| crystal | space group | theory | result |
|---|---|---|---|
| Cu₂B₂Se₃S | C2 | r²SCAN | dNN(B–S) 1.95 Å; dNN(B–Se) 2.09 Å; dNN(Cu–S) 2.26 Å |
| HfBe13 | Fm-3c | r²SCAN | distance between nearest beryllium atoms 2.11 Å; dNN(Hf–Be) 2.91 Å |
| potassium cobalt oxide (K₃CoO₂) | Pnma | r²SCAN | dNN(Co–O) 1.74 Å; dNN(K–O) 2.64 Å |
| silver cadmium gallium telluride (AgCdGaTe₃) | Cm | r²SCAN+rVV10 | dNN(Ga–Te) 2.57 Å; dNN(Ag–Te) 2.75 Å; dNN(Cd–Te) 2.80 Å |
| barium zinc tin fluoride (BaZnSnF₆) | P3 | r²SCAN | dNN(Zn–F) 1.98 Å; dNN(Sn–F) 2.21 Å; dNN(Ba–F) 2.67 Å |
| calcium lanthanum gallium oxide (CaLaGaO₄) | Pnma | r²SCAN | dNN(Ga–O) 1.81 Å; dNN(Ca–O) 2.34 Å; dNN(La–O) 2.36 Å |
| chromium titanium tantalum oxide (CrTiTaO₆) | P4₂nm | r²SCAN+U | dNN(Ti–O) 1.94 Å; dNN(Ta–O) 1.97 Å; dNN(Cr–O) 1.98 Å |
| BiMn₂O₂(PO₄) | Pnma | r²SCAN+U | dNN(P–O) 1.53 Å; dNN(Mn–O) 2.08 Å; dNN(Bi–O) 2.19 Å |
| Zn2Si2SbAs3 | C2 | r²SCAN | dNN(Si–As) 2.37 Å; dNN(Zn–As) 2.44 Å; dNN(Si–Sb) 2.55 Å |
| HfGeF₆ | Fm3̄m | r²SCAN | dNN(Hf–F) 2.00 Å; dNN(Ge–F) 2.24 Å |
| cesium iron chloride (Cs₃Fe₂Cl₉) | P3̄m1 | r²SCAN+U+rVV10 | dNN(Fe–Cl) 2.29 Å; dNN(Cs–Cl) 3.52 Å |
| strontium bismuth fluoride (SrBiF₅) | C2/c | r²SCAN | dNN(Bi–F) 2.34 Å; dNN(Sr–F) 2.54 Å |
| MgTe | R3m | r²SCAN+rVV10 | dNN(Mg–Te) 2.79 Å |
| Ca3C3Cl2 | Cmcm | r²SCAN | distance between nearest carbon atoms 1.33 Å; dNN(Ca–C) 2.48 Å; dNN(Ca–Cl) 2.76 Å |
| IrSbS4 | C2/m | r²SCAN+rVV10 | dNN(Ir–S) 2.37 Å; dNN(Sb–S) 2.51 Å |
| YBO₃ | Cmcm | r²SCAN | dNN(B–O) 1.44 Å; dNN(Y–O) 2.25 Å |
| barium lanthanum gallium sulfide (Ba₂LaGaS₅) | P1̄ | r²SCAN+rVV10 | dNN(Ga–S) 2.23 Å; dNN(La–S) 2.81 Å; dNN(Ba–S) 3.13 Å |
| rhombohedral NiSe | - | r²SCAN | dNN(Ni–Se) 2.38 Å |
| Lu2ZrO5 | Cmcm | r²SCAN | dNN(Zr–O) 2.02 Å; dNN(Lu–O) 2.13 Å |
| γ-MnS | P6₃mc | r²SCAN | dNN(Mn–S) 2.40 Å |
| chromium tin sulfide (Cr₄SnS₈) | F4̄3m | r²SCAN | dNN(Cr–S) 2.34 Å; dNN(Sn–S) 2.42 Å |
| intermetallic MnCu₃ | Pm3̄m | r²SCAN | dNN(Mn–Cu) 2.60 Å |
| Cs2MnF5 | P4/mmm | r²SCAN+U | dNN(Mn–F) 1.87 Å; dNN(Cs–F) 3.13 Å |
| cerium niobium oxide (CeNbO₄) | C2/c | r²SCAN+U | dNN(Nb–O) 1.85 Å; dNN(Ce–O) 2.43 Å |
| hexagonal ZnIn₂S₄ | P3̄m1 | r²SCAN+rVV10 | dNN(Zn–S) 2.29 Å; dNN(In–S) 2.38 Å |
| Hf3O3N2 | Cmcm | r²SCAN | dNN(Hf–O) 2.06 Å; dNN(Hf–N) 2.11 Å |
| LiYbF4 | I41/a | r²SCAN | dNN(Li–F) 1.89 Å; dNN(Yb–F) 2.21 Å |
| europium hydride (EuH₂) | Pnma | r²SCAN | dNN(Eu–H) 2.34 Å |
| Rb₃Sn₂(SO₄)₂Cl₃ | C2/m | r²SCAN | dNN(S–O) 1.46 Å; dNN(Sn–O) 2.23 Å; dNN(Sn–Cl) 2.52 Å; dNN(Rb–O) 2.89 Å |
| beta-CeZnPO | - | r²SCAN | dNN(Ce–O) 2.39 Å; dNN(Zn–P) 2.41 Å |
| KNaEuTaO5 | P4/nmm | r²SCAN | dNN(Ta–O) 1.84 Å; dNN(Na–O) 2.28 Å; dNN(Eu–O) 2.45 Å; dNN(K–O) 2.86 Å |
| YB₂C | Pbam | r²SCAN | dNN(B–C) 1.60 Å; dNN(Y–C) 2.58 Å |